Relaxed structures from a DFT study of these cases:
- Ir in place of one Ta atom in the top plane of the Ta(110) surface
- Ir in place of one Ta atom 2.2 Å below the Ta(110) surface
- Ir in place of one Ta atom 4.6 Å below the Ta(110) surface

They can include metastable forms, forms that only their symmetry keeps from distorting, and reference structures, such as a clean host or a free molecule. Many lattices were held, and may come from another functional. Learned potentials proposed many of the starting structures, and made any amorphous part.

A slab (1 Ir and 47 Ta atoms), relaxed in rev-vdW-DF2 with the first 16 atoms held:
48
Lattice="8.0841 0 0 -2.6947 7.6218 0 0 0 25.2" pbc="T T F"
Ta 4.042 0 5.5
Ta 6.737 0.953 5.5
Ta 1.347 1.906 5.5
Ta 4.042 2.858 5.5
Ta -1.347 3.811 5.5
Ta 1.347 4.764 5.5
Ta 4.042 5.716 5.5
Ta -1.347 6.669 5.5
Ta 0 0 7.834
Ta 2.695 0.953 7.834
Ta 5.389 1.906 7.834
Ta 0 2.858 7.834
Ta 2.695 3.811 7.834
Ta 5.389 4.764 7.834
Ta 0 5.716 7.834
Ta 2.695 6.669 7.834
Ta 4.042 0.001 10.151
Ta 6.735 0.951 10.153
Ta 1.348 1.906 10.151
Ta 4.042 2.859 10.156
Ta -1.348 3.812 10.151
Ta 1.349 4.767 10.153
Ta 4.042 5.717 10.151
Ta -1.347 6.67 10.156
Ta 0.004 0.003 12.501
Ta 2.691 0.959 12.499
Ta 5.389 1.911 12.501
Ta 0.001 2.861 12.499
Ta 2.696 3.811 12.501
Ta 5.394 4.763 12.499
Ta -0.002 5.719 12.501
Ta 2.696 6.672 12.494
Ta 4.031 0.015 14.84
Ta 6.711 0.919 14.816
Ta 1.348 1.912 14.831
Ta 4.044 2.864 14.849
Ta -1.345 3.816 14.83
Ta 1.377 4.808 14.817
Ta 4.057 5.713 14.84
Ta -1.345 6.675 14.849
Ir 0.002 2.867 16.873
Ta -0.018 0.053 17.077
Ta 2.706 0.956 17.063
Ta 5.442 1.908 17.077
Ta 2.649 3.824 17.078
Ta 5.385 4.777 17.063
Ta 0.024 5.68 17.078
Ta 2.698 6.677 17.095

A slab (1 Ir and 47 Ta atoms), relaxed in rev-vdW-DF2 with the first 16 atoms held:
48
Lattice="8.0841 0 0 -2.6947 7.6218 0 0 0 25.2" pbc="T T F"
Ta 4.042 0 5.5
Ta 6.737 0.953 5.5
Ta 1.347 1.906 5.5
Ta 4.042 2.858 5.5
Ta -1.347 3.811 5.5
Ta 1.347 4.764 5.5
Ta 4.042 5.716 5.5
Ta -1.347 6.669 5.5
Ta 0 0 7.834
Ta 2.695 0.953 7.834
Ta 5.389 1.906 7.834
Ta 0 2.858 7.834
Ta 2.695 3.811 7.834
Ta 5.389 4.764 7.834
Ta 0 5.716 7.834
Ta 2.695 6.669 7.834
Ta 4.042 5.716 10.138
Ta 4.04 0.002 10.155
Ta 6.741 0.954 10.152
Ta 1.347 1.905 10.154
Ta 4.038 2.857 10.152
Ta -1.345 3.809 10.155
Ta 1.347 4.759 10.152
Ta -1.348 6.673 10.152
Ta 2.687 0.957 12.498
Ta 5.389 1.905 12.495
Ta 0.007 2.852 12.498
Ta 2.7 3.818 12.476
Ta 5.389 4.763 12.487
Ta 0 5.716 12.495
Ta 2.694 6.668 12.487
Ta 5.384 7.614 12.476
Ta 6.756 0.96 14.804
Ir 1.346 1.904 14.787
Ta 4.021 2.849 14.804
Ta 6.723 3.819 14.793
Ta 1.345 4.741 14.804
Ta 4.041 5.715 14.812
Ta -1.347 6.69 14.804
Ta 1.36 7.611 14.793
Ta 2.659 0.977 16.999
Ta 5.389 1.904 17.022
Ta 0.034 2.833 16.999
Ta 5.4 4.755 17.04
Ta -0.001 5.715 17.022
Ta 2.683 6.676 17.04
Ta 2.708 3.83 17.062
Ta 5.374 7.601 17.062

A slab (1 Ir and 47 Ta atoms), relaxed in rev-vdW-DF2 with the first 16 atoms held:
48
Lattice="8.0841 0 0 -2.6947 7.6218 0 0 0 25.2" pbc="T T F"
Ta 4.042 0 5.5
Ta 6.737 0.953 5.5
Ta 1.347 1.906 5.5
Ta 4.042 2.858 5.5
Ta -1.347 3.811 5.5
Ta 1.347 4.764 5.5
Ta 4.042 5.716 5.5
Ta -1.347 6.669 5.5
Ta 0 0 7.834
Ta 2.695 0.953 7.834
Ta 5.389 1.906 7.834
Ta 0 2.858 7.834
Ta 2.695 3.811 7.834
Ta 5.389 4.764 7.834
Ta 0 5.716 7.834
Ta 2.695 6.669 7.834
Ta 1.347 1.904 10.148
Ta -1.34 3.821 10.128
Ta 1.349 4.761 10.147
Ta 4.041 5.715 10.148
Ta -1.351 6.67 10.147
Ta 1.338 7.609 10.128
Ta 6.72 0.963 10.166
Ta 4.057 2.846 10.166
Ta 2.718 0.968 12.463
Ir 5.389 1.904 12.458
Ta -0.026 2.839 12.463
Ta 2.666 3.829 12.466
Ta 5.38 4.733 12.463
Ta -0.001 5.715 12.47
Ta 2.702 6.696 12.463
Ta -2.668 7.6 12.466
Ta 6.723 0.958 14.756
Ta 1.346 1.903 14.771
Ta 4.052 2.847 14.756
Ta -1.343 3.817 14.787
Ta 1.349 4.759 14.781
Ta 4.04 5.714 14.771
Ta -1.352 6.669 14.781
Ta 1.339 7.611 14.787
Ta 2.696 0.95 17.016
Ta 5.387 1.902 17.005
Ta -0.007 2.854 17.015
Ta 2.689 3.81 17.009
Ta 5.387 4.756 17.015
Ta -0.002 5.713 17.04
Ta 2.692 6.67 17.016
Ta 5.391 7.616 17.009
